DFT results

| Formula | Symmetry | Case | Theory | Remark | Result |
|---|---|---|---|---|---|
| β-Ga2O3 | C2/m | S on O's site next to Zr on Ga's site | r²SCAN | S_O–Zr_Ga(+5) may not be converged; the host may rearrange around S_O–Zr_Ga(+5); S_O(+4) may not be converged; the host may rearrange around S_O(+4) | binding energy of the complex (positive if bound) for S_O•••• + Zr_Ga• -> (S_O-Zr_Ga)••••• -1.39 eV |
| monoclinic HfO2 | P21/c | Nb on Hf's site next to a vacancy of Hf | PBE0 | Nb_Hf–v_Hf(-4) may not be converged; Nb_Hf–v_Hf can rearrange into a lower defect; v_Hf(-4) may not be converged | binding energy of the complex (positive if bound) for Nb_Hf× + V_Hf′′′′ -> (Nb_Hf-V_Hf)′′′′ 0.34 eV |
| monoclinic zirconia | No. 14 | Ti_Zr–C_O | HSE06 | - | binding energy of the complex (positive if bound) for Fermi level in the middle of the gap 1.20 eV; binding energy of the complex (positive if bound) for neutral defects 0.96 eV |
| 4H-SiC | P63mc | Cl on C's site next to interstitial N | HSE06 | N_i can rearrange into a lower defect | binding energy of the complex (positive if bound) for Cl_C• + Nᵢ′ -> (Cl_C-Nᵢ)× 2.71 eV; binding energy of the complex (positive if bound) for Cl_C× + Nᵢ′ -> (Cl_C-Nᵢ)′ 2.26 eV |
| HfZrO4 | Pc | Al on Zr's site next to La on Zr's site, an ordered alloy | r²SCAN | the host may rearrange around Al_Zr–La_Zr(0) | binding energy of the complex (positive if bound) for Al_Zr× + La_Zr× -> (Al_Zr-La_Zr)× 1.22 eV |
| α-Al2O3 | R-3c | C on Al's site next to a vacancy of O | HSE06 | C_Al–v_O(+3) may not be converged; C_Al–v_O can rearrange into a lower defect | binding energy of the complex (positive if bound) for C_Al• + V_O•• -> (C_Al-V_O)••• 0.62 eV |
| GaN (gallium nitride) | - | Al_Ga–Al_Ga | HSE06 | - | binding energy of the complex (positive if bound) for Al_Ga× + Al_Ga× -> (Al_Ga-Al_Ga)× -0.01 eV |